{"compound": "a (001) superlattice of rutile TiO2 and SnO2", "system": "3 and 3 cation planes in turn, stress-free", "method": "DFT-PBEsol", "remark": "not checked against measurements", "reaction energy for formation from 0.5 TiO₂ (rutile) + 0.5 SnO₂ (rutile) [meV per formula unit]": 80.6}